DFT results

[r2SCAN] WV₃O₈ (space group Cmmm) (remark: doubtful: it includes the strain energy of another functional's geometry): formation energy per atom = -2.56 eV atom⁻¹
[PBE] RbYMn₂O₆ (space group P6̄m2): calculated band gap Eg = 0.00 eV
[r2SCAN] SnSi₂CGe₂ (space group I4̄m2), (001) biaxial strain, ε∥ = +1.6%, ε⊥ = 0 (remark: doubtful): density of states within about 0.2 eV of the Fermi energy = 0.195 states/eV per atom, E_strain = 5.925 meV atom⁻¹
[revTPSS] ordered MnS₀.₅Te₀.₅ (space group R3m), applied [0001]–[112̄0] shear of +1.5%: magnetization M = 2.46 Bohr magnetons per atom